Computed values

| Compound | Space group | Case | Functional | Remark | Result |
|---|---|---|---|---|---|
| amorphous In-Zn oxide (In:Zn = 1:5) | - | O atom (bonded to 1 In and 3 Zn; 2.96 Å from the defect) (the lower in shift of 2 such) at an O vacancy holding one H (charge +1; as H on metal; the missing O was bonded to 4 Zn; nearest metals Zn at 1.9 Å, Zn at 2.0 Å, Zn at 2.0 Å, Zn at 2.8 Å and Zn at 3.1 Å) | DFT-r2SCAN | not checked against measurements; a learned potential made the glass; without the cell's charged background, about 0.2 eV higher per unit of positive charge; with the core hole its sign may differ | initial-state ΔBE(O 1s) vs. the O mean in the defect-free film 0.08 eV; change in the atom's initial-state O 1s binding energy on introducing the defect -0.08 eV |
| rhombohedral ScRh₃Si₇ | R3̄c | r2SCAN-relaxed structure | r²SCAN + Boltzmann transport with a constant mean free path | not checked against measurements | orbital contribution to the transverse MR ratio (3-axis avg., B·λ = 100 T·nm) 1.2 %; orbital contribution to the transverse MR ratio (3-axis avg., B·λ = 1000 T·nm) 63 %; ordinary (orbital) longitudinal magnetoresistance averaged over three axes at a field–mean-free-path product of 100 T nm 0.54 %; ordinary (orbital) longitudinal magnetoresistance averaged over three axes at a field–mean-free-path product of 1000 T nm 17 % |